Y2Pd3Al5 (space group Cmc21); r2SCAN; electrons per atom (filled shells, Y 4d) 2.2; band centre from the Fermi level (filled shells, Y 4d) -2.41 eV; electrons per atom (filled shells, Pd 4d) 9.3; band centre from the Fermi level (filled shells, Pd 4d) -3.89 eV; electrons per atom (filled shells, Al 3p) 2.2; band centre from the Fermi level (filled shells, Al 3p) -2.96 eV
Hg2SiF6 (space group P-1, No. 2); r2SCAN+rVV10; electrons per atom (filled shells, Hg 5d) 9.9; band centre from the valence band top (filled shells, Hg 5d) -4.41 eV; electrons per atom (filled shells, Si 3p) 0.6; band centre from the valence band top (filled shells, Si 3p) -5.60 eV; electrons per atom (filled shells, F 2p) 5.7; band centre from the valence band top (filled shells, F 2p) -3.61 eV
Pa2AmO6 (space group P-3m1, No. 164); r2SCAN; electrons per atom (filled shells, Am 5f) 6.4; band centre from the Fermi level (filled shells, Am 5f) -1.17 eV; electrons per atom (filled shells, O 2p) 4.6; band centre from the Fermi level (filled shells, O 2p) -5.56 eV
Ba3Gd2O7 (space group I4/mmm); r2SCAN; electrons per atom (filled shells, O 2p) 5.0; band centre from the Fermi level (filled shells, O 2p) -1.69 eV
C16H11BrN2O3 (space group P-1, No. 2); r2SCAN+rVV10; electrons per atom (filled shells, N 2p) 2.7; band centre from the valence band top (filled shells, N 2p) -5.43 eV; electrons per atom (filled shells, Br 4p) 5.0; band centre from the valence band top (filled shells, Br 4p) -2.71 eV
Na2Sm2Ti3O10 (space group I4/mmm, No. 139); r2SCAN; electrons per atom (filled shells, Sm 5d) 1.1; band centre from the valence band top (filled shells, Sm 5d) -2.97 eV; electrons per atom (filled shells, Ti 3d) 2.0; band centre from the valence band top (filled shells, Ti 3d) -3.31 eV; electrons per atom (filled shells, O 2p) 4.9; band centre from the valence band top (filled shells, O 2p) -2.31 eV
CoNi4Rh4 (space group I4/mmm, No. 139); r2SCAN; electrons per atom (filled shells, Co 3d) 7.6; band centre from the Fermi level (filled shells, Co 3d) -3.05 eV; electrons per atom (filled shells, Ni 3d) 8.7; band centre from the Fermi level (filled shells, Ni 3d) -2.12 eV; electrons per atom (filled shells, Rh 4d) 8.3; band centre from the Fermi level (filled shells, Rh 4d) -2.95 eV
NaPdAlF6 (space group P-31c, No. 163); r2SCAN; electrons per atom (filled shells, Pd 4d) 8.3; band centre from the valence band top (filled shells, Pd 4d) -1.42 eV; electrons per atom (filled shells, Al 3p) 0.5; band centre from the valence band top (filled shells, Al 3p) -4.89 eV; electrons per atom (filled shells, F 2p) 5.7; band centre from the valence band top (filled shells, F 2p) -3.62 eV
yttrium dialuminide (space group P63/mmc, No. 194); r2SCAN; electrons per atom (filled shells, Y 4d) 2.2; band centre from the Fermi level (filled shells, Y 4d) -1.87 eV; electrons per atom (filled shells, Al 3p) 2.2; band centre from the Fermi level (filled shells, Al 3p) -3.11 eV
Ag2InF5 (space group Pnma, No. 62); r2SCAN; electrons per atom (filled shells, Ag 4d) 10; band centre from the valence band top (filled shells, Ag 4d) -0.68 eV; electrons per atom (filled shells, In 5s) 0.4; band centre from the valence band top (filled shells, In 5s) -6.50 eV; electrons per atom (filled shells, In 5p) 0.5; band centre from the valence band top (filled shells, In 5p) -4.98 eV
Li2CaAt4 (space group C2/m, No. 12); r2SCAN+rVV10; electrons per atom (filled shells, At 6p) 5.7; band centre from the valence band top (filled shells, At 6p) -1.43 eV
FeSbTe (space group Pmn21); r2SCAN; electrons per atom (filled shells, Fe 3d) 7.0; band centre from the Fermi level (filled shells, Fe 3d) -2.21 eV; electrons per atom (filled shells, Sb 5s) 1.7; band centre from the Fermi level (filled shells, Sb 5s) -9.67 eV; electrons per atom (filled shells, Sb 5p) 3.3; band centre from the Fermi level (filled shells, Sb 5p) -3.52 eV